| Formula | Space group | Functional | Result | measured |
|---|---|---|---|---|
| pavonite (AgBi3S5) | - | DFT (LDA) | density 7.11 g/cm³ | density = 6.72 g/cm³ (calculated from measured unit cell, X-ray density) |
| D03 V3Al | - | DFT-PBE | calculated band gap 0.00 eV | V3Al (phase not stated): band gap = 0 eV (a metal, no gap) |
| La2 Pt3 Si5 | Ibam | DFT-r2SCAN | net magnetic moment 0.00 μB per atom | - |
| NaMn2FeO6 | Cm | DFT-PBE | net magnetic moment 0.30 μB per atom | - |